First-principles data

orthorhombic VO in Pmmn
functional: spin-polarised G₀W₀@HSE06 (with PBEsol+U's spin-orbit coupling added)
conduction band edge spin splitting (HSE06+G0W0 with SOC): 0.00 eV
HSE06+G0W0 band gap with spin-orbit coupling: 3.29 eV
E(lowest empty d) − E_CBM (G₀W₀/HSE06 + SOC): 0.42 eV

monoclinic Mg3FeO4 in C2/m
functional: spin-polarised G₀W₀@HSE06 (with r2SCAN+U's spin-orbit coupling added)
conduction band edge spin splitting (HSE06+G0W0 with SOC): 0.00 eV
HSE06+G0W0 band gap with spin-orbit coupling: 3.81 eV
E(lowest empty d) − E_CBM (G₀W₀/HSE06 + SOC): 0.23 eV